First-principles data

- am-InGaZnO4, Ga atom (neighbours O at 1.82, 1.84, 1.85 and 1.90 Å; nearest metal Ga at 3.01 Å; 3.55 Å from the defect) at interstitial H (charge +1; as a hydroxyl; nearest metals Ga at 2.4 Å, In at 2.6 Å, Ga at 2.8 Å, Ga at 2.9 Å and Zn at 3.0 Å): LAK on r²SCAN geometries (remark: such values missed their lab check; a learned potential made the glass; includes a lasting rearrangement of the glass) C_Q(⁷¹Ga) 25.3 MHz, EFG asymmetry parameter η 0.31
- amorphous multicomponent oxide with In, Ga and Zn cations in a mole ratio of 1:3:6, Ga atom (bonded to 4 O at 1.82 to 1.86 Å), defect-free, melt-quenched sample 2: r²SCAN with semicore states (remark: such values missed their lab check; a learned potential made the glass) C_Q(⁷¹Ga) 12.7 MHz